| crystal | symmetry | system | functional | result |
|---|---|---|---|---|
| CuZn2InSe4 | I-42m | - | r²SCAN+rVV10 | surface energy of the most stable (001) termination 0.642 J/m2 |
| Zr2InN MAX phase | - | face: (0 0 1) | r2SCAN | surface energy of the most stable (001) termination 1.32 J/m2; electron work function ϕ of the (001) facet in its energetically favoured termination 4.01 eV |
| stannite CuZn2InS4 | I-42m | - | r²SCAN+rVV10 | surface energy of the most stable (001) termination 0.882 J/m2 |
| SrFeIrO6 | P312 | face: (0 0 1) | r2SCAN | surface energy of the most stable (001) termination 0.75 J/m2 |
| InTi3N2 | P6_3/mmc | face: (0 0 1) | r2SCAN | surface energy of the most stable (001) termination 1.03 J/m2; electron work function ϕ of the (001) facet in its energetically favoured termination 3.98 eV |
| HfNi2Al5 | I4/mmm | face: (0 0 1) | r2SCAN | surface energy of the most stable (001) termination 1.56 J/m2 |
| In2Ge2O7 | Fd-3m | - | r²SCAN+rVV10 | surface energy of the most stable (001) termination 1.772 J/m2 |
| c-BN | - | - | r²SCAN+rVV10 | surface energy of the most stable (001) termination 5.598 J/m2 |